Simulation summary

mTASK gives a neutral Ta vacancy in Au3TaSe4 in P-43m (32-atom cell) a calculated largest eigenvalue gap in the neighborhood of the Fermi level of 1.660 eV and a calculated occupied-unoccupied gap of 0.000 eV. DFT (LDA) predicts that P substituting for O (site 1 of 3) in NaH3N2C2O3 in P21/m (1 in 12) has a net spin magnetization integrated over the cell of 1 μB and a maximum atom-resolved spin moment of 0.941 μB. DFT (r2SCAN) predicts that the (100) surface of HfGaAl in P4/nmm (7.7 Å film) has an electronic density of states near the Fermi level (within about 0.2 eV) of 0.522 states/eV per atom. DFT (LDA) predicts that Si_Ge in Cu2CdGeSe2Te2 in C2, No. 5 (substitution level 1/4) (remark: doubtful: it includes the strain energy of another functional's geometry) has a substitution energy of -0.18 eV. MACE-MPA-0 (machine-learned potential) gives CeSb (cerium antimonide) in Fm-3m, No. 225 an atomic volume of 32.4 A^3/atom. SevenNet-l3i5 (machine-learned potential) gives the (10-10) surface of WB4 (tungsten tetraboride) in P6_3/mmc, No. 194 (film thickness 7.6 Å) a surface energy of 2.20 J m⁻². DFT (r2SCAN) gives the (0 0 1) cotunnite-type manganese(II) fluoride surface (film thickness 3.4 Å) (remark: not the ground state) a maximum atom-resolved spin moment of 4.411 μB. GW (G0W0@PBE) gives Cd3Zn3Te4Se2 in Cm, No. 8 a calculated band gap of 1.03 eV. HSE03 gives the (0 1 0) surface of lanthanum gold sulfide (LaAuS2) in C2/m, No. 12 (film thickness 4.6 Å) an ionization potential of 6.12 eV. r2SCAN+rVV10 gives Ni_Sb^× (4-fold site) in lanthanum palladium nickel antimonide (La2PdNi4Sb3) in P-4m2, No. 115 (30-atom cell, μi = μi(pure element)) a defect formation enthalpy ΔHf of 2.93 eV. DFT (r2SCAN) predicts that N_O (site 2 of 3) in sodium neptunium oxide (Na3NpO4) in Fmmm, No. 69 (substitution level 1/16) (remark: doubtful: it includes the strain energy of another functional's geometry) has a substitution energy of 3.71 eV. hybrid DFT (HSE06) predicts that the (110) surface of HfZr2Ag in P4/mmm (6.7 Å film) has a calculated band gap of 0.00 eV.